crystal & space group & functional & result & measured \\
\hline
Mg$_2$PtAl & P6$_3$/mmc & r2SCAN & crystallographic density D$_x$ 6.35 g cm⁻³; cohesive energy 3.93 eV atom⁻¹; density of states at the Fermi energy 0.269 per eV per atom & - \\
TmCu2Ge2 & I4/mmm & r2SCAN & crystallographic density D$_x$ 9.00 g cm⁻³; decomposition energy (negative if stable) -13 meV/atom; density of states at the Fermi energy 0.19 per eV per atom & - \\
IrIn & C2/m & r2SCAN & crystallographic density D$_x$ 14.00 g cm⁻³; decomposition energy (negative if stable) 81 meV/atom; cohesive energy 4.89 eV atom⁻¹; density of states at the Fermi energy 0.49 per eV per atom & - \\
Li4Hf3S8 & R-3m & r²SCAN+rVV10 & crystallographic density D$_x$ 4.93 g cm⁻³; decomposition energy (negative if stable) 77 meV/atom; cohesive energy 5.09 eV atom⁻¹ & - \\
Rh$_3$Cu$_2$Sb & P-62m & r²SCAN+rVV10 & crystallographic density D$_x$ 11.09 g cm⁻³; decomposition energy (negative if stable) 108 meV/atom; cohesive energy 4.87 eV atom⁻¹; density of states at the Fermi energy 0.54 per eV per atom & - \\
Sc$_3$Ir$_4$Ga$_8$ & Fm-3m & r2SCAN & crystallographic density D$_x$ 10.29 g cm⁻³; decomposition energy (negative if stable) 12 meV/atom; cohesive energy 4.96 eV atom⁻¹; density of states at the Fermi energy 0.34 per eV per atom & - \\
La$_3$TeS$_2$ & P-3m1 & PBEsol & crystallographic density D$_x$ 6.24 g cm⁻³; decomposition energy (negative if stable) 14 meV/atom; density of states at the Fermi energy 0.57 per eV per atom & - \\
Sc5AsSe5 & C2/m & r2SCAN & crystallographic density D$_x$ 4.78 g cm⁻³; decomposition energy (negative if stable) -3 meV/atom; cohesive energy 5.14 eV atom⁻¹; density of states at the Fermi energy 0.34 per eV per atom & - \\
Au8In3Sn & Cm & r2SCAN & crystallographic density D$_x$ 13.07 g cm⁻³; decomposition energy (negative if stable) 42 meV/atom; cohesive energy 3.28 eV atom⁻¹; density of states at the Fermi energy 0.34 per eV per atom & - \\
alumotantite (AlTaO$_4$) & - & r²SCAN+rVV10 & crystallographic density D$_x$ 7.56 g cm⁻³; decomposition energy (negative if stable) -34 meV/atom; cohesive energy 7.18 eV atom⁻¹ & density = 7.47 g/cm³ (alumotantite) \\
Ca2Nb2O7 & Fd-3m & r2SCAN & crystallographic density D$_x$ 4.42 g cm⁻³; decomposition energy (negative if stable) 40 meV/atom; cohesive energy 6.52 eV atom⁻¹ & Ca2Nb2O7 (P21): density = 4.39 g/cm³ \\
TiPd$_2$ & I4/mmm & PBEsol & crystallographic density D$_x$ 9.68 g cm⁻³; decomposition energy (negative if stable) 18 meV/atom; density of states at the Fermi energy 0.69 per eV per atom & - \\
perovskite-type BDyRh$_3$ & - & PBEsol & crystallographic density D$_x$ 11.25 g cm⁻³; decomposition energy (negative if stable) -47 meV/atom; density of states at the Fermi energy 0.74 per eV per atom & - \\
β-NaFeO2-type ZnGeN$_2$ & - & r²SCAN+rVV10 & crystallographic density D$_x$ 6.12 g cm⁻³; decomposition energy (negative if stable) -235 meV/atom; cohesive energy 4.23 eV atom⁻¹ & - \\
1:2 ordered perovskite Ba$_3$MgTa$_2$O$_9$ & - & r²SCAN+rVV10 & crystallographic density D$_x$ 7.69 g cm⁻³; decomposition energy (negative if stable) -81 meV/atom; cohesive energy 6.77 eV atom⁻¹ & density = 7.637 g/cm³ (perovskite, theoretical density from lattice constants) \\
La$_3$Pd$_3$Zn$_8$ & Immm & PBEsol & crystallographic density D$_x$ 8.08 g cm⁻³; decomposition energy (negative if stable) 31 meV/atom; density of states at the Fermi energy 0.59 per eV per atom & - \\